α-Al2O3 in R-3c, (C(O) + Cu(i)) complex, charge +1, spin 1, about C1 symmetry, nucleus: O with 4 Al at 1.84 to 2.03 Å, 2.58 Å from the atom with the most spin by DFT-HSE06 → ¹⁷O HFC principal value Aii (lowest in magnitude) -11.8 MHz, ¹⁷O principal hyperfine coupling constant (middle by magnitude) -12.0 MHz, ¹⁷O A-tensor eigenvalue of largest magnitude -25.0 MHz, core correction A1c to the ¹⁷O Fermi-contact hyperfine coupling 3.23 MHz
HfZrO4 in Pc, Au on Hf's site, polar orthorhombic phase, Hf and Zr in alternate (001) planes, charge -2, spin 1/2, about C1 symmetry, nucleus: O with 2 Zr at 2.10 to 2.30 Å and 2 Hf at 2.15 to 2.23 Å, 4.46 Å from the atom with the most spin by DFT-HSE06 → ¹⁷O HFC principal value Aii (lowest in magnitude) -2.28 MHz, ¹⁷O principal hyperfine coupling constant (middle by magnitude) -2.31 MHz, ¹⁷O A-tensor eigenvalue of largest magnitude -6.54 MHz, core correction A1c to the ¹⁷O Fermi-contact hyperfine coupling 1.04 MHz
alpha-quartz SiO2 in P3221, (B(Si) + Li(i)) complex, charge -1, spin 1/2, about C1 symmetry, nucleus: O with 2 Si at 1.60 to 1.70 Å, 1.7 Å from the atom with the most spin by DFT-HSE06 (remark: this charge is never the stable one) → ¹⁷O HFC principal value Aii (lowest in magnitude) -106 MHz, ¹⁷O principal hyperfine coupling constant (middle by magnitude) -109 MHz, ¹⁷O A-tensor eigenvalue of largest magnitude -169 MHz, core correction A1c to the ¹⁷O Fermi-contact hyperfine coupling 14.7 MHz